Within LAK, SnSi4CGe4 (space group R3m) (remark: doubtful) is found to have an average DOS within approximately ±0.2 eV of the Fermi level of 0.044 states/eV per atom.